Calculations on CdZnSeTe in P3m1 (+1% biaxial strain in the (0001) plane, other dimensions held) with GGA-PBEsol yield a min. optical phonon freq. at Γ (imag. as negative) of 36.27 1/cm.

With r²SCAN, we obtain for LiBi in P4/mmm a min. optical phonon freq. at Γ (imag. as negative) of 162.2 1/cm.